Within r2SCAN meta-GGA, CaLaInGa(110) surface (No. 216) (10.7-Å-thick slab) is found to have a calculated band gap of 0.00 eV.
A (10-10) film of La3Pt2NiSn3 (about 13 Å thick (on the ordered crystal's own axes), with Y for the outermost La) was studied in HISS, where its calculated band gap equals 0.00 eV.
Within r2SCAN+D3(BJ), Ba2Ga3Al4Ge (No. 115) is found to have a calculated band gap of 0.00 eV.
YNiAl4Ge2(11-20) surface (No. 166) (10.2-Å-thick slab) was studied in DFT-LDA, where its calculated band gap equals 0.00 eV.
An isolated sheet of LaHBr2 (No. 194) (2 layers thick) was studied in HSEsol, where its calculated band gap equals 4.96 eV.
In2O3 (No. 12) was studied in TM, where its calculated band gap equals 0.67 eV. In the lab, In2O3 (Ia-3) shows a band gap of 2.8 eV (indirect).
Within HSE06 hybrid DFT, Bi2C3N6 (R-3c) is found to have a calculated band gap of 2.96 eV.
Within DFT (PBEsol), SrMgCu2Si2 (No. 12) is found to have a calculated band gap of 0.00 eV.
Within HSE03, CoAuAgSn2 (No. 156) is found to have a calculated band gap of 0.00 eV.
A slab model of the (001) surface of BaIr4In6 (thickness: approx. 10 Å, indexing: ordered cell, substitution: Ga for outermost In) was studied in HSE06 hybrid DFT, where its calculated band gap equals 0.00 eV.
Within HSE06+D3, a sheet of Hf4SSe6Te (Cm) (1 layer) is found to have a calculated band gap of 0.88 eV.
Within DFT (PBEsol), Mg2Cd2S3Te (No. 156) is found to have a calculated band gap of 0.19 eV.